* a-InGaZnO₄ (low density, 4.75 g/cc), O atom (bonded to 2 In, 1 Ga and 1 Zn; 2.80 Å from the defect) at an O vacancy (charge +2; the missing O was bonded to 1 In and 3 Zn; nearest metals In at 2.0 Å, Zn at 2.0 Å, Zn at 2.3 Å, Zn at 3.1 Å and Zn at 3.2 Å): HSE06 on r2SCAN geometries (remark: such values missed their lab check; a learned potential made the glass) quadrupole coupling C_Q of ¹⁷O 3.04 MHz